DFT-r2SCAN run on InGaZnO4 with an amorphous structure, In atom (bonded to 5 O; 2.49 Å from the defect) at an O vacancy holding two H (charge 0; as two H on metals; the missing O was bonded to 1 Ga and 3 Zn; nearest metals Zn at 1.7 Å, Zn at 1.9 Å, Zn at 2.5 Å, Ga at 3.1 Å and In at 3.4 Å) (remark: such values missed their lab check, which had only other elements; a learned potential made the glass) finished: ¹¹⁵In quadrupolar coupling constant C_Q = 246 MHz, electric field gradient asymmetry parameter = 0.52